Calculated properties

We ran mBEEF on a neutral Mo vacancy defect in MoN2Na4O2 (No. 2) (36-atom supercell, referenced to the pure elements) (remark: doubtful: it includes the strain energy of another functional's geometry) and found that its E_form is 6.44 eV.